cubic GaAs [F4̄3m], under uniaxial tension along [221], all other stress components relaxed by DFT (r2SCAN) → volume change (at 1% tensile strain) 0.6 %, volume change (at 2.5% tensile strain) 1.5 %, volume change (at 5% tensile strain) 3.1 %, volume change (at 7.5% tensile strain) 4.6 %, volume change (at 10% tensile strain) 6.2 %, volume change (at 12.5% tensile strain) 7.8 %